Compound	Symmetry	System	Method	Result
trigonal Ga₄Te₃Se	P3̄m1, trigonal	P-3m1 order with 0% unlike pairs	PET-MAD-S 1.6+D3(BJ) (machine-learned potential)	volume 28.8 Å³ per atom
monoclinic BaPSe₃	P2₁/c, monoclinic	-	PBE	mean electron mass 0.89 electron masses